1. Ta2WCN2 [No. 6], uniaxial [001] strain of +1.2%: r²SCAN+rVV10 density of states within about 0.2 eV of the Fermi energy 0.132 states/eV per atom
2. Pb [No. 229]: r²SCAN density of states within about 0.2 eV of the Fermi energy 0.571 states/eV per atom, mean carrier speed at the Fermi energy 13.62 10⁵ m/s
3. PtNiGeSi [No. 31], uniaxial [001] strain of -0.8%: PBEsol density of states within about 0.2 eV of the Fermi energy 0.263 states/eV per atom, E_strain 0.474 meV atom⁻¹, axial stress under uniaxial loading (tensile positive) -1.288 GPa
4. TiTaN [No. 65], in the TiMoN lattice: PBE density of states within about 0.2 eV of the Fermi energy 0.524 states/eV per atom
5. Ag2CuSn [No. 187]: MS2 (remark: doubtful) density of states within about 0.2 eV of the Fermi energy 0.339 states/eV per atom
6. HfSTe, atomically thin sheet, in-plane εxx = εyy = +1.2%: PBEsol density of states within about 0.2 eV of the Fermi energy 0.198 states/eV per atom, E_strain 1.979 meV atom⁻¹, average in-plane stress (tensile positive) 0.847 N/m
7. ZrRuGe2Si2 [No. 5], -3% [010] uniaxial strain, lateral dimensions fixed: PBE (remark: doubtful: the average over energy may be far from the value at the Fermi level itself, and can even change the other way) density of states within about 0.2 eV of the Fermi energy 0.270 states/eV per atom
8. Hf3TiN4 [No. 12], -1.5% isotropic strain within the (010) plane: PBEsol density of states within about 0.2 eV of the Fermi energy 0.361 states/eV per atom
9. Co3Au3Sn2 [No. 166]: PBEsol density of states within about 0.2 eV of the Fermi energy 0.910 states/eV per atom, spin polarization ratio near the Fermi energy -55.41 %, maximum atom-resolved spin moment 1.636 μB
10. L11 CuPt, in the NiPt lattice: LDA density of states within about 0.2 eV of the Fermi energy 0.429 states/eV per atom, mean carrier speed at the Fermi energy 7.292 10⁵ m/s
11. YZr [No. 187]: r²SCAN density of states within about 0.2 eV of the Fermi energy 1.303 states/eV per atom, mean carrier speed at the Fermi energy 2.780 10⁵ m/s
12. NiZnSn2 [No. 164]: PW91 density of states within about 0.2 eV of the Fermi energy 0.386 states/eV per atom, mean carrier speed at the Fermi energy 8.867 10⁵ m/s
13. LuNi2Si2 [I4/mmm]: SCAN density of states within about 0.2 eV of the Fermi energy 0.591 states/eV per atom
14. PdNiSi2 [No. 11], -1% isotropic strain within the (001) plane: PBEsol density of states within about 0.2 eV of the Fermi energy 0.339 states/eV per atom, E_strain 1.932 meV atom⁻¹, mean in-plane stress σ∥ (positive = tensile) -2.358 GPa
15. B1 InSb, +1.5% isotropic strain within the (001) plane: rSCAN density of states within about 0.2 eV of the Fermi energy 0.619 states/eV per atom, mean carrier speed at the Fermi energy 9.665 10⁵ m/s, mean in-plane stress σ∥ (positive = tensile) 1.625 GPa
16. Zr2TiSSe5 [No. 8], uniaxial [010] strain of +2%: LDA density of states within about 0.2 eV of the Fermi energy 0.114 states/eV per atom